Calculated properties

Formula  Case  Theory  Remark  (+2/0) level's depth below the conduction band minimum [eV]  (+2/+1) level's depth below the conduction band minimum [eV]  (+1/0) level's depth below the conduction band minimum [eV]  (+2/0) level relative to the valence band maximum [eV]  (+2/+1) level relative to the valence band maximum [eV]  (+1/0) level relative to the valence band maximum [eV]
self-trapped holes (a peroxide at charge +2) in amorphous InGaZnO4 of low density (5.24 g/cm³)  mean over sites at the top of the valence band  HSE06 (relaxed in HSE06)  a learned potential made the glass; not checked against measurements, and a related check on crystals missed  1.89  1.52  2.26  0.68  1.05  0.31